Simulation summary

Calculations on InGaS [P-3m1, trigonal] with r2SCAN+rVV10 yield a magnetic moment of 0.00 μB/atom. With r²SCAN, we obtain for BOF [Pnma, orthorhombic] a magnetic moment of 0.00 μB/atom. Calculations on Sr3PbPoTe3 [Pm-3m, cubic] with r2SCAN+rVV10 yield a magnetic moment of 0.00 μB/atom. Calculations on GeSi2O2 [P4_2/mnm, tetragonal] with r²SCAN yield a magnetic moment of 0.00 μB/atom. Calculations on Hf2TaC2N [P3m1, trigonal] with r²SCAN yield a magnetic moment of 0.00 μB/atom. With r²SCAN, we obtain for Hf4CoPd5Sn4 [P-42m, tetragonal] a magnetic moment of 0.00 μB/atom. With r²SCAN, we obtain for Li4MoO4 [Cmcm, orthorhombic] a magnetic moment of 0.00 μB/atom. With r²SCAN, we obtain for Be4BP [Pnma, orthorhombic] a magnetic moment of 0.00 μB/atom. With r²SCAN, we obtain for Cu4TaO4 [P2/c, monoclinic] a magnetic moment of 0.00 μB/atom. Calculations on VSi2 [I4/mmm, tetragonal] with r²SCAN yield a magnetic moment of 0.00 μB/atom. With r²SCAN, we obtain for Ni2In-type MnNiGa a magnetic moment of 1.33 μB/atom. Calculations on Mn2FeIr [P4/mmm, tetragonal] with r²SCAN (remark: the magnetic order is undecided) yield a magnetic moment of 0.65 μB/atom.